DFT results

With harmonic transition-state theory on rev-vdW-DF2, we obtain for the reaction Ti(C6H6)2* → Ti(cyclo[CCHCHCHCHCH])(C6H6)* + H* on Si/Ti-terminated Ti5Si3(0001) (remark: this method missed its lab check on barriers; the program warned about an electronic state) a log10 of the rate constant of the forward reaction in s⁻¹ at 200 °C of 12.8, a log10 of the rate constant of the forward reaction in s⁻¹ at 300 °C of 12.8, a log10 of the rate constant of the forward reaction in s⁻¹ at 400 °C of 12.8, a log10 of the reverse rate coefficient in s⁻¹ per surface site at 300 °C, for unit coverages of the reacting species of -11.7 and a log10 of the reaction probability per gas-surface collision at 300 °C of 0.0.